First-principles data

At the a photodiode's simulation (drift-diffusion from r2SCAN and HSE06, with an input set by hand) level, HfTaN3 (R-3) (wavelength: 355, thickness: 2000, diameter: 80, bias: 5, gap: HSE06, bands: semilocal, permittivity: 11.3) (remark: with an input set by hand) shows a bandwidth (BW) as a photodiode of 5.96 GHz, a quantum efficiency under 355 nm illumination of 100 %, a bandwidth-efficiency product (BEP) of 5.96 GHz and a photocurrent density at saturation of 411.4 A/cm².